DFT results

Formula; Space group; Case; Method; Remark; Energy of formation [eV/atom]
FeNi9Cu2; P4/mmm, tetragonal; -; SOGGA; doubtful: it includes the strain energy of another functional's geometry; -0.01
LuLi4; I4/m, tetragonal; -; r²SCAN+rVV10; -; 0.13
Cu2MoSe4; I-42m; -; DFT-LDA; -; -0.30
Li3AgI4; Pc; -; hybrid DFT (HSE06); -; -1.19
Cs2PtC6N6; P-31m, trigonal; -; DFT-LDA; doubtful: it includes the strain energy of another functional's geometry; 0.05
TiTaMoCo; F-43m; -; MACE-MPA-0 (machine-learned potential); -; -0.22
Pb2AlTaO6; Fm-3m, cubic; -; hybrid DFT (HSE06); -; -2.27
scheelite-type GdAsO4; -; -; DFT (r2SCAN); -; -2.57
Na2TaBiSe6; R-3, rhombohedral; -; hybrid DFT (HSE06); doubtful: it includes the strain energy of another functional's geometry; -0.50
Cd2AlIn3S8; R-3m, rhombohedral; -; DFT (r2SCAN); -; -0.90
MgMnRhPt; F-43m, cubic; -; DFT (PBEsol); -; -0.41
Cs2BaTe2; Ibam, orthorhombic; -; DFT (PBEsol); -; -1.20
LiGaPb2O6; P-31m, trigonal; -; MACE-MPA-0 (machine-learned potential); -; -1.26
PdZnIn4; P4/mmm, tetragonal; -; DFT (PBEsol); -; -0.20
HfZrGe2As2; P4mm, tetragonal; -; DFT (r2SCAN); -; -0.78
ZrRhGa; P6_3/mmc, hexagonal; -; vdW-DF-C09; -; -0.79
GeSnC; I4_1md, tetragonal; -; DFT (PBEsol); doubtful: it relaxed to a cell whose proportions differ from the given one's by over 8%; 0.75
AuH4WNTe4; I-4; -; rev-vdW-DF2; -; -0.07
LaYSbAs; R3m, rhombohedral; -; DFT (r2SCAN); -; -1.63
NbRuGe; P-6m2, hexagonal; -; DFT-LDA; -; -0.43
FeWSe4; P2/c; -; DFT (r2SCAN); doubtful: it includes the strain energy of another functional's geometry; -0.18
Mg2HfSbO6; R3, rhombohedral; -; DFT (PBEsol); -; -2.57
Ge4Sn2S3Se3; Cm, monoclinic; -; DFT-LDA; doubtful: it includes the strain energy of another functional's geometry; -0.34
InGa6N3As4; R3m, rhombohedral; -; DFT (r2SCAN); -; -0.21
SrCa2Tl4O9; R32, rhombohedral; -; rSCAN; doubtful: it includes the strain energy of another functional's geometry; -1.64
Ti4AlCN2; P-6m2, hexagonal; -; SCAN; doubtful: it includes the strain energy of another functional's geometry; -1.32
La2Au6Tl; P-3m1, trigonal; -; vdW-DF3-opt2; -; -0.57
AgBi2Sb; Pmmm, orthorhombic; -; DFT-LDA; -; 0.17
Mn2Rh4NiPd; Cmmm; -; DFT (PBEsol); -; -0.07
La2Pd4GeSb3; P-4m2, tetragonal; -; DFT (PBEsol); -; -0.91
Mg2ZnO3; P-3m1, trigonal; -; SevenNet-l3i5 (machine-learned potential); -; -2.24
Sc3HfAg4; I4/mmm, tetragonal; I4/mmm chemical order, 50% hetero-pairs; DFT (PBEsol); -; -0.20